Computed values

At the r2SCAN+rVV10 level, the reaction O-H* + InMe3 → O-InMe2* + CH4 (first ligand exchange) on α-cristobalite SiO2(101) with 2.4 OSiMe3 and 2.4 OH per nm² (1.63 nm² cell) shows a TS bond length of the new H-C bond of 1.46 Å, a TS bond length of the new In-O bond of 2.31 Å, a TS bond length of the scissile O-H bond of 1.19 Å, a TS bond length of the scissile In-C bond of 2.37 Å and a lower bound on the magnitude of the unstable-mode frequency at the transition state of 1181 cm⁻¹.
At the RPBE//r2SCAN+rVV10 level, the reaction O-H* + Si3H8 → O-SiH2(SiH3)* + SiH4 (first ligand exchange) on hydroxylated α-Al₂O₃(0001) surface with 15.3 nm⁻² of bridging OH (computational cell spanning 1.37 nm^2) (remark: r2SCAN+rVV10 missed its lab check on barriers) shows an energy barrier relative to the adsorbed reactants of 1.94 eV, a TS energy relative to isolated reactants of 2.32 eV, a reverse activation energy relative to the adsorbed products of 0.96 eV and an effective barrier with desorption included (largest climb from any state to a later one along the reaction path) of 2.32 eV.
According to DFT (r2SCAN), a Zn atom (neighbours O at 1.91, 1.91 and 2.06 Å; H at 1.64 Å; nearest metal Ga at 3.01 Å; 1.64 Å from the defect) at an O vacancy with one H 2.6 Å away (charge -1; as H on metal; the missing O was bonded to 3 In and 1 Zn; the metals nearest to the vacant site are Ga at 1.7 Å, In at 1.7 Å, In at 2.5 Å, In at 2.9 Å and Zn at 3.2 Å) in amorphous In-Ga-Zn oxide (In:Ga:Zn = 4:1:1) (remark: such values missed their lab check; a learned potential made the glass; metals trap two of the electrons, and in HSE06 such forms are almost never as stable as charge +1; the sign means little, as η is near 1) has a nuclear quadrupole coupling constant C_Q of ⁶⁷Zn of -18.3 MHz and an asymmetry parameter η of the electric field gradient tensor of 0.95.
At the ωB97M-V//ωB97X-D3(BJ) level, gaseous NiOCl2 (remark: the singlet is spin-contaminated, so the true gap may be twice this) shows an energy of the singlet relative to the quintet of 23.2 kJ/mol.